First-principles data

At the r2SCAN level, BiSbSe3 (C2) shows a mean electron effective mass of 0.32 electron masses.
According to PBEsol, lanthanum scandium fluoride (LaScF₆) (P2/m) (remark: doubtful) has a mean electron effective mass of 3.90 electron masses.
At the LDA level, zinc tin oxide (ZnSnO₂) (P4mm) shows a mean electron effective mass of 0.47 electron masses.
According to LAK, ordered LiTa₀.₅Nb₀.₅O₃ (R3) (+2.4% biaxial strain in the (0001) plane, other dimensions held) (remark: doubtful) has a mean electron effective mass of 1.74 electron masses.
According to PBEsol, an atomically thin sheet of Bi₂SeTe₂ has a mean electron effective mass of 0.09 electron masses.
According to PBEsol, scandium yttrium gallium nitride (Sc₂YGaN₄) (Pmmm) (remark: doubtful) has a mean electron effective mass of 0.21 electron masses.
At the PBE level, sodium niobium oxide (R3m) shows a mean electron effective mass of 0.87 electron masses.
According to optB88-vdW, ordered CuI₀.₂₅Cl₀.₇₅ (P-43m) (-3% biaxial strain in the (111) plane) has a mean electron effective mass of 0.21 electron masses.
At the rVV10 level, ordered MoS₀.₂₅Se₁.₇₅ (Pm) (+1.2% uniaxial strain along [100]) (remark: doubtful) shows a mean electron effective mass of 0.56 electron masses.
According to GLLB-SC, ordered Zn₀.₅Cd₀.₅Se₀.₅Te₀.₅ (Pmm2) (-1% uniaxial strain along [010]) has a mean electron effective mass of 0.10 electron masses.
According to optB88-vdW, zinc hafnium oxide (ZnHfO₃) (R3c) has a mean electron effective mass of 0.40 electron masses.
According to PBE, hexagonal LaH₃O₃ (P6₃/m) has a mean electron effective mass of 0.58 electron masses.
According to optB88-vdW+U, manganese(II) telluride (Cmc2₁) has a mean electron effective mass of 0.57 electron masses.
In experiments on unstrained CdS (P63mc), the electron mass is 0.204 m_e. At the TPSS level, cubic cadmium sulphide (F-43m) (+1.5% biaxial strain in the (111) plane) shows a mean electron effective mass of 0.13 electron masses.
At the PBEsol level, BaSrHfTiO6 (P4/nmm) (-2.25% biaxial strain in the (001) plane) (remark: doubtful) shows a mean electron effective mass of 0.61 electron masses.
At the PBE level, gallium aluminum nitride (GaAl₅N₆) (P31m) shows a mean electron effective mass of 0.28 electron masses.
According to PBEsol, Pb2TiSnO6 (Amm2) has a mean electron effective mass of 0.35 electron masses.
According to PBEsol, rhombohedral BiAlO₃ (-2.4% uniaxial strain along [0001]) has a mean electron effective mass of 0.42 electron masses.
At the WC level, an atomically thin sheet of WSSe shows a mean electron effective mass of 0.30 electron masses.
According to PBEsol, 2H-copper scandium oxide (P6₃/mmc) has a mean electron effective mass of 0.99 electron masses.
At the PBE level, rock-salt ytterbium monoselenide (Fm-3m) shows a mean electron effective mass of 0.34 electron masses.
According to PBE, ordered Mg₀.₅Zn₀.₅Se (Cm) (-2.4% uniaxial strain along [001]) has a mean electron effective mass of 0.15 electron masses.
At the revTPSS level, WSO6 (P4mm) (remark: doubtful) shows a mean electron effective mass of 0.55 electron masses.
According to LDA, GeTi₃O₈ (P312) (-4.5% uniaxial strain along [0001]) has a mean electron effective mass of 1.50 electron masses.
At the PBE level, RbKAu6S4 (Cm) (-1.5% uniaxial strain along [001]) shows a mean electron effective mass of 0.37 electron masses.
At the PBEsol level, ordered In₀.₈Al₀.₂N (I4/mmm) shows a mean electron effective mass of 0.11 electron masses.
According to r2SCAN+rVV10, tin zirconium selenide (Sn₄ZrSe₁₀) (P-3m1) has a mean electron effective mass of 0.40 electron masses.
At the LDA level, CdMnSeTe (R3m) (+2% uniaxial strain along [0001], other dimensions held) (remark: not the ground state) shows a mean electron effective mass of 0.69 electron masses.
At the PBE level, Al2TaPO8 (P2) shows a mean electron effective mass of 1.02 electron masses.
According to PBE+D3(BJ), MoSSe (P-6m2) has a mean electron effective mass of 0.64 electron masses.
At the GLLB-SC level, ordered WSe₀.₂₅Te₁.₇₅ (Pm) shows a mean electron effective mass of 0.55 electron masses.
At the PBEsol+D3(BJ)-ATM level, SiCO₄ (Cmmm) shows a mean electron effective mass of 0.46 electron masses.